Q: What does HSE06-D3(BJ)//r2SCAN+rVV10 with a ωB97M-V cluster correction give for the reaction GeH3C4H9(g) → GeH2C4H9* + H* (dissociative adsorption) at two bonded surface atoms (bare Si and bare Si) on otherwise H-covered Si(110) (1.25 nm² cell) (remark: not checked against measurements)?
A: The precursor-state adsorption energy before reaction (negative = bound) is -0.72 eV.